Relaxed structures from a DFT study of interstitial H near the interface of Al2O3 on Ge(001)

They can include metastable forms and reference structures, such as a clean host or a free molecule. Learned potentials proposed many of the starting structures, and made any amorphous part.

A periodic cell (Al52Ge96H5O90, charge -1), relaxed in r2SCAN:
243
Lattice="11.3521 0 0 0 11.3521 0 0.9681 0.4424 29.8057" pbc="T T T"
O 8.527 8.758 0.079
Ge 5.023 10.586 0.418
Ge 2.066 1.964 0.52
Ge 4.402 4.239 0.486
Ge 7.486 1.434 0.687
Ge 10.598 4.893 0.726
Ge 1.081 6.552 0.812
Ge 7.466 7.457 0.832
Ge 9.885 9.719 0.873
Ge 3.361 0.332 1.89
Ge 5.982 2.947 1.917
Ge 0.3 3.046 1.908
Ge 3.082 5.752 1.958
Ge 5.836 8.814 1.97
Ge 8.852 5.866 2.095
Ge 0.246 8.484 2.073
Ge 8.781 0.076 2.187
Ge 1.762 10.139 3.215
Ge 4.474 7.274 3.328
Ge 10.29 1.571 3.383
Ge 7.344 4.426 3.366
Ge 4.64 1.609 3.499
Ge 1.759 4.317 3.461
Ge 7.338 10.014 3.537
Ge 10.188 7.242 3.617
Ge 0.371 0.154 4.773
Ge 8.808 2.994 4.776
Ge 5.941 5.874 4.776
Ge 3.094 8.705 4.756
Ge 5.987 0.145 4.906
Ge 3.165 2.96 4.903
Ge 0.312 5.758 4.866
Ge 8.775 8.661 4.97
Ge 4.562 4.45 6.245
Ge 1.7 7.265 6.212
Ge 4.524 10.075 6.247
Ge 10.261 10.123 6.242
Ge 1.738 1.537 6.29
Ge 7.422 1.585 6.26
Ge 10.217 4.373 6.261
Ge 7.349 7.216 6.307
Ge 3.116 5.854 7.64
Ge 3.149 0.127 7.704
Ge 8.845 0.176 7.672
Ge 0.283 2.965 7.678
Ge 5.983 3.013 7.651
Ge 8.808 5.8 7.685
Ge 0.296 8.667 7.65
Ge 5.94 8.672 7.682
Ge 4.573 1.588 9.095
Ge 10.237 1.565 9.121
Ge 1.708 4.42 9.079
Ge 7.397 4.387 9.099
Ge 10.242 7.238 9.087
Ge 4.506 7.26 9.068
Ge 1.707 10.069 9.084
Ge 7.401 10.1 9.075
Ge 5.931 5.83 10.425
Ge 6.019 0.194 10.519
Ge 3.101 2.98 10.508
Ge 8.807 2.97 10.526
Ge 11.661 5.829 10.54
Ge 3.101 8.657 10.501
Ge 8.83 8.674 10.484
Ge 11.673 11.496 10.502
Ge 7.341 7.239 11.808
Ge 4.523 10.118 11.847
Ge 4.529 4.44 11.868
Ge 10.249 4.354 11.935
Ge 10.257 10.104 11.911
Ge 1.689 1.555 11.973
Ge 7.441 1.575 12.017
Ge 1.713 7.28 11.986
Ge 8.724 5.787 13.193
Ge 5.981 8.722 13.189
Ge 5.921 3.051 13.308
Ge 3.173 5.844 13.349
Ge 11.637 8.73 13.395
Ge 3.129 11.467 13.357
Ge 8.972 11.528 13.417
Ge 11.593 2.9 13.453
Ge 10.094 7.224 14.564
Ge 7.394 10.1 14.61
Ge 4.628 1.509 14.721
Ge 1.737 4.391 14.723
Ge 4.624 7.357 14.664
Ge 7.45 4.333 14.754
Ge 1.725 10.137 14.899
Ge 10.165 1.621 15.142
Ge 11.29 5.6 15.844
Ge 6.446 0.507 15.957
Ge 6.284 6.093 15.951
Ge 8.606 8.555 16.014
Ge 3.077 2.818 16.089
Ge 3.124 8.588 16.128
Ge 7.96 2.468 16.348
H 10.406 4.535 16.53
Ge 0.612 0.394 16.555
O 7.488 7.247 16.69
H 2.432 7.433 16.826
O 11.771 6.849 16.953
O 1.761 1.91 17.089
O 3.9 9.626 17.297
O 6.391 3.147 17.359
O 9.156 9.46 17.377
H 5.983 11.556 17.367
O 3.579 3.555 17.635
O 5.767 5.864 17.679
O 8.709 2.312 18.056
O 11.75 10.95 18.077
O 6.577 9.182 18.222
Al 5.245 4.236 18.358
Al 6.611 7.359 18.516
Al 1.818 3.138 18.569
Al 0.778 6.686 18.611
Al 4.879 9.299 18.655
O 1.624 5.058 18.826
Al 7.053 2.418 18.958
O 11.403 3.01 19.028
Al 8.367 9.356 18.982
O 5.79 1.275 19.215
O 1.283 8.229 19.191
O 8.121 7.558 19.429
Al 11.727 9.7 19.352
O 10.65 6.11 19.488
O 5.021 7.736 19.489
Al 9.856 2.191 19.551
O 6.606 3.957 19.717
O 4.36 4.788 19.797
O 10.079 9.123 19.839
O 4.512 10.413 19.975
Al 11.196 4.515 20.113
O 7.733 10.645 20.071
O 2.501 2.999 20.214
Al 6.065 11.321 20.247
O 8.094 1.87 20.348
Al 2.699 4.927 20.308
Al 9.746 7.41 20.368
O 10.26 0.67 20.569
O 9.772 3.674 20.745
O 1.376 10.663 20.681
Al 5.612 4.439 21.107
O 2.961 6.561 21.083
Al 3.117 10.475 21.083
Al 4.508 7.503 21.185
O 1.082 4.936 21.33
Al 8.568 11.646 21.361
Al 11.636 0.407 21.636
Al 8.375 3.093 21.617
O 5.66 6.152 21.641
O 11.184 7.385 21.764
Al 2.721 2.39 21.861
Al 1.409 6.603 21.938
O 8.771 6.98 21.868
O 3.452 0.652 22.024
O 3.518 8.979 21.992
O 6.284 11.537 22.023
O 4.56 3.318 22.051
O 6.253 8.532 22.112
O 0.968 1.872 22.316
O 7.242 4.205 22.345
Al 7.059 6.993 22.287
O 8.794 1.652 22.588
O 8.514 10.327 22.696
Al 4.908 0.598 23.071
Al 10.051 7.104 23.078
Al 6.77 9.876 23.119
O 11.279 10.871 23.154
O 2.574 3.233 23.497
O 1.749 6.685 23.604
Al 3.864 9.053 23.744
Al 4.293 3.462 23.799
O 5.111 10.375 23.877
Al 0.898 2.677 24.041
O 7.36 6.436 23.963
Al 9.768 10.244 23.987
Al 7.107 4.579 24.102
O 10.391 5.782 24.249
O 10.004 8.451 24.205
O 4.835 1.836 24.314
Al 8.864 1.825 24.293
O 10.294 2.883 24.435
O 4.449 7.604 24.411
O 5.3 4.765 24.529
O 7.375 2.755 24.591
O 2.593 10.002 24.633
Al 1.056 10.899 24.552
Al 12.143 5.912 24.73
O 7.143 9.117 24.85
O 9.033 11.563 25.015
O 1.32 1.22 25.053
O 0.878 4.224 25.185
Al 9.942 4.393 25.397
Al 4.912 6.335 25.441
Al 7.646 7.462 25.38
O 11.228 10.063 25.592
O 8.162 4.711 25.678
Al 10.726 8.246 25.952
Al 5.177 1.473 26.054
O 12.027 6.968 26.151
O 6.58 11.731 26.191
Al 7.308 3.242 26.343
Al 6.424 9.972 26.28
O 3.729 0.568 26.448
O 9.049 7.63 26.424
Al 3.253 10.131 26.356
O 6.348 6.876 26.482
O 2.773 3.082 26.658
O 3.781 5.869 26.723
Al 2.129 1.427 26.752
O 5.655 2.982 26.831
Al 8.396 11.675 26.75
O 8.508 2.145 26.944
Al 0.922 3.826 26.959
O 2.766 8.497 26.966
O 4.885 9.596 26.973
O 10.459 4.045 27.055
O 1.706 10.96 27.23
Al 2.157 6.821 27.272
O 7.917 9.959 27.339
Al 11.274 10.569 27.439
O 11.945 2.154 27.493
Al 3.481 4.333 27.609
O 9.989 11.737 27.59
O 10.72 8.902 27.665
Al 10.148 2.27 27.776
O 1.788 5.073 27.868
Al 8.988 8.663 27.954
Al 6.404 6.82 28.286
Al 3.892 8.61 28.435
O 6.253 5.184 28.881
O 8.009 7.455 28.907
H 5.546 10.549 28.869
O 2.626 1.354 28.99
O 2.559 7.317 28.974
Al 2.147 11.034 28.997
O 5.257 7.786 29.079
H 10.984 5.07 29.157
O 11.781 10.795 29.306
O 9.63 2.601 29.445
O 3.967 3.77 29.365
O 3.305 9.911 29.464
O 7.328 0.757 29.662

A periodic cell (Al52Ge96H5O90, charge -1), relaxed in r2SCAN:
243
Lattice="11.3521 0 0 0 11.3521 0 0.9681 0.4424 29.8057" pbc="T T T"
O 8.525 8.763 0.074
Ge 5.037 10.591 0.422
Ge 2.068 1.962 0.514
Ge 4.406 4.238 0.477
Ge 7.487 1.438 0.687
Ge 10.611 4.906 0.738
Ge 1.093 6.563 0.817
Ge 7.473 7.46 0.842
Ge 9.884 9.722 0.877
Ge 3.376 0.348 1.885
Ge 5.996 2.962 1.913
Ge 0.319 3.057 1.911
Ge 3.102 5.766 1.949
Ge 5.854 8.829 1.979
Ge 8.874 5.885 2.108
Ge 0.262 8.502 2.069
Ge 8.795 0.092 2.185
Ge 1.781 10.164 3.207
Ge 4.493 7.287 3.328
Ge 10.308 1.587 3.38
Ge 7.363 4.442 3.363
Ge 4.659 1.628 3.495
Ge 1.786 4.334 3.456
Ge 7.361 10.033 3.54
Ge 10.216 7.265 3.625
Ge 3.121 8.736 4.743
Ge 0.399 0.181 4.768
Ge 8.835 3.019 4.771
Ge 5.972 5.899 4.774
Ge 6.014 0.172 4.902
Ge 3.196 2.989 4.901
Ge 0.353 5.786 4.865
Ge 8.806 8.691 4.974
Ge 10.251 4.403 6.249
Ge 4.595 4.482 6.245
Ge 1.737 7.31 6.207
Ge 4.56 10.095 6.24
Ge 10.293 10.158 6.243
Ge 1.769 1.567 6.282
Ge 7.451 1.615 6.255
Ge 7.383 7.243 6.305
Ge 6.023 3.049 7.649
Ge 3.18 5.927 7.629
Ge 3.187 0.155 7.684
Ge 8.881 0.218 7.668
Ge 0.326 3.01 7.667
Ge 8.855 5.834 7.676
Ge 0.321 8.698 7.651
Ge 5.99 8.71 7.683
Ge 1.751 4.507 9.03
Ge 4.614 1.609 9.075
Ge 10.27 1.62 9.109
Ge 7.444 4.431 9.091
Ge 4.578 7.308 9.096
Ge 10.267 7.278 9.098
Ge 1.748 10.103 9.065
Ge 7.458 10.133 9.081
Ge 3.171 3.086 10.415
Ge 0.362 0.194 10.463
Ge 6.064 0.217 10.51
Ge 8.85 3.029 10.53
Ge 0.361 5.888 10.533
Ge 6.039 5.891 10.456
Ge 3.147 8.713 10.499
Ge 8.867 8.709 10.522
Ge 1.722 1.705 11.824
Ge 4.605 4.48 11.826
Ge 10.287 4.433 11.937
Ge 7.396 7.304 11.926
Ge 10.342 10.142 11.909
Ge 4.578 10.154 11.859
Ge 7.49 1.605 11.999
Ge 1.792 7.306 11.987
Ge 3.177 0.338 13.169
Ge 6.011 3.124 13.283
Ge 3.321 5.917 13.326
Ge 8.865 5.874 13.314
Ge 5.86 8.655 13.307
Ge 11.606 2.922 13.39
Ge 11.776 8.823 13.403
Ge 9.004 11.54 13.393
Ge 7.38 10.112 14.542
Ge 1.833 4.389 14.564
Ge 4.668 1.598 14.663
Ge 10.253 7.373 14.696
Ge 7.46 4.433 14.788
Ge 1.852 10.419 14.768
Ge 4.331 7.529 14.938
Ge 10.14 1.695 15.097
H 3.142 9.692 15.209
Ge 11.655 5.76 15.818
Ge 6.444 0.521 15.897
Ge 6.177 6.186 15.902
Ge 8.557 8.606 16.02
Ge 3.102 2.877 16.064
Ge 7.891 2.526 16.351
Ge 0.606 0.505 16.495
O 7.472 7.261 16.669
H 10.812 4.905 16.794
O 1.326 6.742 16.975
O 1.774 1.946 17.068
Ge 1.749 8.742 17.069
H 5.932 11.504 17.28
O 6.333 3.124 17.385
O 9.072 9.498 17.419
O 3.551 3.583 17.649
O 3.403 8.979 17.632
O 5.77 5.845 17.678
O 8.664 2.3 18.048
O 11.745 11.02 18.04
O 6.413 9.13 18.198
Al 5.223 4.245 18.366
Al 6.566 7.311 18.499
Al 1.823 3.071 18.575
Al 0.841 6.588 18.651
Al 4.717 9.121 18.699
O 1.563 4.958 18.929
O 1.068 8.343 18.908
Al 7 2.383 18.962
O 11.394 2.932 19.028
Al 8.258 9.333 18.98
O 5.726 1.257 19.241
O 10.67 6.108 19.437
O 8.083 7.539 19.398
Al 11.537 9.859 19.372
Al 9.818 2.151 19.515
O 5.049 7.632 19.595
O 6.59 3.93 19.741
O 4.336 4.758 19.831
O 9.995 9.121 19.877
O 4.421 10.352 19.951
Al 11.206 4.454 20.093
O 7.651 10.609 20.059
O 2.491 2.932 20.233
Al 5.975 11.261 20.217
O 8.072 1.828 20.333
Al 9.695 7.387 20.342
Al 2.683 4.838 20.367
O 10.229 0.597 20.536
O 9.743 3.655 20.7
O 1.309 10.626 20.688
O 2.862 6.553 21.027
Al 5.592 4.393 21.132
Al 3.061 10.432 21.097
Al 4.47 7.441 21.25
O 1.042 4.857 21.382
Al 8.494 11.613 21.351
Al 8.354 3.069 21.59
Al 11.58 0.396 21.659
O 5.59 6.084 21.739
O 11.16 7.334 21.736
O 8.738 6.939 21.841
Al 2.697 2.335 21.886
O 3.411 0.6 22.038
Al 1.361 6.522 21.974
O 3.47 8.936 22.008
O 6.241 11.494 21.999
O 4.532 3.272 22.066
O 6.222 8.481 22.126
O 0.933 1.849 22.323
O 7.233 4.176 22.345
Al 7.024 6.942 22.299
O 8.781 1.625 22.567
O 8.476 10.298 22.687
Al 4.884 0.561 23.07
Al 10.014 7.071 23.063
Al 6.739 9.831 23.121
O 11.247 10.848 23.163
O 2.553 3.194 23.509
O 1.745 6.642 23.617
Al 4.274 3.426 23.819
Al 3.832 9.024 23.762
O 5.086 10.338 23.872
O 7.368 6.405 23.966
Al 9.733 10.214 23.983
Al 0.869 2.656 24.052
Al 7.093 4.546 24.105
O 10.374 5.755 24.235
O 9.984 8.421 24.186
O 4.82 1.797 24.313
Al 8.844 1.798 24.278
O 10.274 2.858 24.423
O 4.429 7.564 24.392
O 5.287 4.735 24.534
O 7.36 2.727 24.585
O 2.567 9.983 24.636
Al 1.027 10.879 24.565
Al 12.119 5.888 24.743
O 7.129 9.091 24.847
O 9.011 11.539 25.003
O 1.296 1.2 25.057
O 0.853 4.2 25.185
Al 9.924 4.364 25.392
Al 4.899 6.31 25.443
Al 7.638 7.438 25.382
O 11.2 10.035 25.592
O 8.147 4.681 25.675
Al 10.71 8.229 25.953
Al 5.167 1.443 26.057
O 12.007 6.951 26.15
O 6.57 11.704 26.186
Al 7.295 3.213 26.344
Al 6.416 9.946 26.285
O 3.713 0.551 26.448
O 9.038 7.616 26.423
Al 3.233 10.118 26.361
O 6.337 6.856 26.476
O 2.759 3.071 26.653
O 3.764 5.852 26.718
Al 8.386 11.654 26.749
Al 2.117 1.415 26.76
O 5.645 2.952 26.824
O 8.498 2.121 26.936
Al 0.903 3.81 26.964
O 10.441 4.025 27.048
O 2.75 8.48 26.954
O 4.869 9.574 26.953
O 1.69 10.946 27.224
Al 2.142 6.808 27.274
O 7.911 9.938 27.335
Al 11.263 10.547 27.449
O 11.932 2.139 27.492
Al 3.461 4.322 27.612
O 9.98 11.717 27.581
O 10.715 8.878 27.667
Al 10.136 2.25 27.774
O 1.769 5.062 27.862
Al 8.984 8.65 27.965
Al 6.408 6.807 28.285
Al 3.887 8.593 28.424
O 6.254 5.168 28.862
O 8.009 7.443 28.914
H 5.55 10.543 28.88
O 2.619 1.349 28.982
O 2.564 7.302 28.968
Al 2.141 11.028 28.996
O 5.259 7.778 29.062
H 10.994 5.087 29.17
O 11.775 10.787 29.299
O 9.628 2.597 29.435
O 3.963 3.77 29.353
O 3.303 9.903 29.438
O 7.337 0.76 29.651

A periodic cell (Al52Ge96H5O90, charge +1), relaxed in r2SCAN:
243
Lattice="11.3521 0 0 0 11.3521 0 0.9681 0.4424 29.8057" pbc="T T T"
O 8.522 8.739 0.086
Ge 5.026 10.562 0.401
Ge 2.067 1.95 0.509
Ge 4.403 4.221 0.474
Ge 7.48 1.412 0.676
Ge 10.597 4.867 0.711
Ge 1.078 6.527 0.804
Ge 7.465 7.431 0.83
Ge 9.882 9.697 0.873
Ge 3.363 0.307 1.872
Ge 5.978 2.921 1.904
Ge 0.301 3.024 1.898
Ge 3.083 5.728 1.942
Ge 5.832 8.789 1.961
Ge 8.858 5.839 2.088
Ge 0.246 8.457 2.061
Ge 8.775 0.054 2.177
Ge 1.766 10.106 3.193
Ge 7.348 4.394 3.349
Ge 4.473 7.242 3.314
Ge 10.291 1.542 3.365
Ge 1.766 4.291 3.446
Ge 4.642 1.579 3.484
Ge 7.338 9.987 3.524
Ge 10.196 7.215 3.609
Ge 0.373 0.116 4.744
Ge 3.089 8.669 4.74
Ge 8.81 2.96 4.758
Ge 5.943 5.838 4.754
Ge 5.989 0.115 4.892
Ge 3.168 2.928 4.885
Ge 0.324 5.729 4.852
Ge 8.777 8.633 4.953
Ge 7.429 1.549 6.249
Ge 10.226 4.34 6.231
Ge 4.572 4.41 6.228
Ge 1.71 7.226 6.215
Ge 4.526 10.032 6.219
Ge 10.267 10.091 6.223
Ge 1.742 1.493 6.256
Ge 7.353 7.18 6.277
Ge 0.288 2.919 7.634
Ge 5.99 2.976 7.641
Ge 3.145 5.815 7.635
Ge 8.814 5.761 7.647
Ge 0.286 8.628 7.638
Ge 5.942 8.629 7.649
Ge 8.855 0.138 7.659
Ge 3.15 11.433 7.666
Ge 1.721 4.353 9.029
Ge 7.399 10.048 9.041
Ge 4.577 1.526 9.06
Ge 10.246 1.542 9.098
Ge 7.418 4.358 9.075
Ge 4.549 7.216 9.071
Ge 10.218 7.197 9.069
Ge 1.716 10.028 9.052
Ge 5.999 5.799 10.444
Ge 3.115 2.917 10.466
Ge 8.812 2.942 10.511
Ge 11.661 5.757 10.461
Ge 3.114 8.617 10.464
Ge 8.781 8.615 10.481
Ge 6.029 11.489 10.485
Ge 11.684 11.463 10.459
Ge 4.578 4.36 11.799
Ge 4.552 10.05 11.821
Ge 10.225 10.082 11.822
Ge 1.709 1.496 11.945
Ge 10.263 4.333 11.91
Ge 1.719 7.183 11.882
Ge 7.361 7.19 11.931
Ge 7.432 1.54 11.977
Ge 3.195 5.747 13.231
Ge 11.584 8.621 13.204
Ge 5.933 3.004 13.3
Ge 8.844 5.757 13.303
Ge 5.888 8.651 13.285
Ge 3.201 11.434 13.314
Ge 11.603 2.862 13.399
Ge 8.949 11.48 13.363
Ge 1.814 4.307 14.633
Ge 1.77 9.888 14.606
Ge 7.367 10.081 14.589
Ge 7.457 4.312 14.748
Ge 4.511 7.165 14.736
Ge 10.193 7.28 14.683
Ge 4.645 1.47 14.75
Ge 10.026 1.736 15.021
H 0.974 10.909 15.53
Ge 11.772 5.869 15.833
Ge 6.448 0.457 15.991
Ge 6.3 6.053 15.994
Ge 8.574 8.587 16.028
Ge 3.122 2.822 16.127
Ge 2.818 8.288 16.153
Ge 7.839 2.495 16.419
O 7.494 7.244 16.668
O 1.494 7.058 16.833
Ge 11.697 0.758 16.865
H 11.055 5.176 17.004
O 1.769 1.987 17.18
O 6.36 3.154 17.392
O 3.557 9.151 17.442
O 9.104 9.521 17.38
H 5.955 11.5 17.393
O 3.603 3.6 17.65
O 5.79 5.868 17.72
O 8.692 2.325 18.063
O 6.455 9.16 18.181
O 11.763 11.032 18.176
Al 5.24 4.262 18.42
Al 1.846 3.216 18.617
Al 0.985 6.768 18.608
Al 6.585 7.368 18.562
Al 4.758 9.188 18.68
O 1.694 5.11 18.83
Al 7.034 2.42 19.014
O 11.395 3.074 19.004
Al 8.351 9.384 18.993
O 5.774 1.271 19.21
O 1.274 8.337 19.203
O 10.742 6.216 19.34
O 8.131 7.594 19.392
Al 11.701 9.775 19.46
Al 9.843 2.242 19.585
O 5.039 7.693 19.577
O 6.587 3.967 19.735
O 4.357 4.807 19.847
O 10.056 9.171 19.847
O 4.436 10.405 19.922
O 7.7 10.666 20.046
Al 11.178 4.598 20.073
Al 6.01 11.29 20.222
O 2.491 3.043 20.254
Al 9.772 7.443 20.343
O 8.097 1.91 20.373
Al 2.708 4.955 20.376
O 10.248 0.708 20.573
O 9.754 3.753 20.72
O 1.348 10.698 20.745
O 2.951 6.601 21.111
Al 3.094 10.492 21.11
Al 5.618 4.439 21.159
O 1.05 4.995 21.303
Al 4.529 7.52 21.284
Al 8.514 11.666 21.381
Al 11.601 0.458 21.684
Al 8.4 3.124 21.656
O 5.651 6.14 21.704
O 11.156 7.401 21.727
O 8.769 6.971 21.821
Al 2.723 2.403 21.896
Al 1.389 6.646 21.949
O 3.455 0.67 22.024
O 3.514 9.007 22.014
O 6.271 11.543 21.989
O 4.561 3.311 22.078
O 6.242 8.522 22.111
O 0.96 1.913 22.335
Al 7.068 6.985 22.298
O 7.245 4.22 22.355
O 8.803 1.668 22.603
O 8.491 10.336 22.695
Al 4.916 0.616 23.071
Al 10.028 7.107 23.069
Al 6.758 9.862 23.137
O 11.253 10.901 23.177
O 2.572 3.261 23.515
O 1.705 6.732 23.611
Al 4.293 3.468 23.834
Al 3.847 9.077 23.772
O 5.111 10.388 23.868
O 7.397 6.445 23.963
Al 9.749 10.251 24
Al 0.892 2.699 24.071
Al 7.107 4.592 24.122
O 10.377 5.784 24.236
O 9.991 8.455 24.192
O 4.83 1.836 24.328
Al 8.857 1.835 24.32
O 10.285 2.897 24.447
O 4.442 7.604 24.378
O 5.303 4.783 24.536
O 7.367 2.77 24.595
O 2.58 10.02 24.646
Al 1.038 10.915 24.577
Al 12.123 5.927 24.738
O 7.133 9.118 24.852
O 9.011 11.566 25.022
O 1.312 1.235 25.066
O 0.869 4.243 25.195
Al 9.929 4.406 25.411
Al 4.899 6.352 25.442
Al 7.646 7.467 25.389
O 11.203 10.067 25.595
O 8.151 4.722 25.695
Al 10.718 8.254 25.957
Al 5.167 1.472 26.073
O 12.011 6.973 26.16
O 6.571 11.732 26.207
Al 6.42 9.973 26.294
Al 7.295 3.251 26.356
O 9.048 7.634 26.425
Al 3.238 10.14 26.374
O 3.719 0.571 26.465
O 6.337 6.887 26.477
O 2.765 3.09 26.655
O 3.768 5.876 26.716
Al 2.123 1.436 26.774
O 5.641 2.989 26.836
Al 8.384 11.678 26.765
O 8.504 2.151 26.936
Al 0.915 3.836 26.972
O 2.756 8.499 26.967
O 4.875 9.592 26.968
O 10.451 4.056 27.065
O 1.688 10.962 27.231
Al 2.146 6.824 27.275
O 7.912 9.955 27.345
Al 11.258 10.572 27.45
O 11.937 2.165 27.503
Al 3.48 4.337 27.605
O 9.979 11.744 27.599
O 10.714 8.905 27.672
Al 10.141 2.276 27.78
O 1.788 5.078 27.879
Al 8.983 8.659 27.962
Al 6.397 6.817 28.283
Al 3.886 8.606 28.438
O 6.243 5.176 28.867
O 8.005 7.442 28.905
H 5.549 10.521 28.854
O 2.618 1.349 28.977
O 2.556 7.319 28.975
Al 2.136 11.028 28.998
H 10.971 5.04 29.148
O 5.253 7.783 29.081
O 11.772 10.793 29.314
O 9.619 2.603 29.448
O 3.965 3.758 29.363
O 3.301 9.912 29.464
O 7.328 0.735 29.646
